formula & space group & case & theory & remark & result \\
\hline
Br1 I1 K1 Rb1 & P4/mmm, tetragonal & (110) in-plane biaxial strain of +0.8% & PBEsol & without LO-TO splitting & highest phonon wavenumber at q = 0 (without LO–TO splitting) 115 cm-1 \\
Pd5PtC2 & C2 & - & HSE03 & - & volume per atom 13.1 Å^3/atom \\
lutetium monogermanide & Cmcm, orthorhombic & cell parameters taken from YGe & r2SCAN & - & bulk elastic modulus 62 GPa \\
Hf1 K1 La1 O6 Ti1 & F-43m, cubic & - & PBEsol & doubtful & m_e* 0.61 m₀ \\
Ca1 In1 Ir1 & Pnma, orthorhombic & - & HSE06 & - & lowest zone-centre optic mode frequency (negative when imaginary) 54.25 cm-1 \\
ordered Mg0.5Cd0.5B2 & Cm, monoclinic & - & r2SCAN-L & doubtful: it includes the strain energy of another functional's geometry & energy relative to the Pmmm ordering -4.655 meV per atom \\
Ca2 Ge1 Si1 Sr2 & P-4m2, tetragonal & - & r2SCAN & - & volume per atom 34.0 Å^3/atom \\
Li3 Nb1 S3 Se1 & R3m, rhombohedral & - & PBEsol+DMFT & - & largest persistent d-electron local moment in the paramagnet 0.061 μ_B; maximum equal-time d-shell moment 1.658 μ_B \\
Ac2 F2 Se1 Te1 & P-3m1, trigonal & - & HSE06 & - & calculated direct gap E_g,dir 2.274 eV; G_Hill 40.37 GPa; modulus of elasticity (Hill average) 102.6 GPa; elastic tensor component C11 142.4 GPa; elastic tensor component C12 64.38 GPa; elastic tensor component C13 41.20 GPa \\
HfZr3Sb2P2 & P3m1 & -0.5% biaxial strain in the (10-10) plane & r2SCAN & - & volume per atom 21.0 Å^3/atom \\
Al1 As3 In4 Sb2 & Imm2, orthorhombic & - & MACE-MPA-0 (machine-learned potential) & - & lowest zone-centre optic mode frequency (negative when imaginary) 37.45 cm-1 \\
Br1 Mn1 S2 Sb1 & C2/m, monoclinic & (001) in-plane biaxial strain of -2% & r2SCAN+rVV10 & - & calculated band-gap energy 1.33 eV \\
Sb3Ga3N5As & P3m1 & +1% biaxial strain in the (0001) plane & r2SCAN+D3(BJ) & - & lattice strain Δd/d_0 of the (0001) planes -0.616 % \\
Pb2SnSiAs4 & I-4 & - & r2SCAN & - & density 6.447 g/cm3; average nearest-neighbor distance ⟨d_NN⟩ 2.549 Å; unit-cell edge length a 7.034 Å; length of lattice vector c 8.965 Å; average As-site bond length (2 nearest neighbors) 2.484 Å \\
C5H11NO5 & Cc & - & DD-r2SCANH & - & calculated direct gap E_g,dir 9.764 eV \\
Pb1 S1 Se1 Sn1 & P2/m, monoclinic & - & r2SCAN & - & density 6.712 g/cm3; average nearest-neighbor distance ⟨d_NN⟩ 2.984 Å; unit-cell edge length a 7.351 Å; unit cell dimension b 4.242 Å; length of lattice vector c 7.353 Å; lattice angle β of the conventional cell 109.5 degrees \\